Computed values

[AM05] Cu6Sn [R-3m, #166], +1.5% biaxial strain in the (10-10) plane: density of states within about 0.2 eV of the Fermi energy = 0.298 states/eV per atom
[MS-B86bl] Ni5Co2Sn [I4/mmm, #139]: density of states within about 0.2 eV of the Fermi energy = 0.785 states/eV per atom, spin polarization near the Fermi level = -45.37 %, highest spin moment of any atom = 1.869 μ_B
[DFT-PBEsol] Ge2Sn7C [Imm2, #44]: density of states within about 0.2 eV of the Fermi energy = 0.283 states/eV per atom
[rMS-RPBEl] LaIrPd [Imma, #74], +4.5% biaxial strain in the (001) plane: density of states within about 0.2 eV of the Fermi energy = 0.615 states/eV per atom
[DFT-PBEsol] MoIrRh3Ni3 [P-4m2, #115] (remark: doubtful): density of states within about 0.2 eV of the Fermi energy = 1.612 states/eV per atom
[OFR2] MoCo2NiSi5 [Cm, #8], +1% uniaxial strain along [001]: density of states within about 0.2 eV of the Fermi energy = 0.140 states/eV per atom
[mTASK] Bi2RuScO6 [P4/mmm, #123], on the lattice of Bi2RuFeO6: density of states within about 0.2 eV of the Fermi energy = 0.457 states/eV per atom
[BEEF-vdW] ordered Nb0.8Ta0.2C [I4/m, #87]: density of states within about 0.2 eV of the Fermi energy = 0.370 states/eV per atom